CsEuF$_{3}$ [#221]; r²SCAN; reflectance at 450 nm 3 %; reflectance at 550 nm 8 %; reflectance at 633 nm 11 %; reflectance at 650 nm 10 %
YCoRuB$_{2}$ [#119]; r²SCAN; reflectance at 450 nm 39 %; reflectance at 550 nm 42 %; reflectance at 633 nm 45 %; reflectance at 650 nm 46 %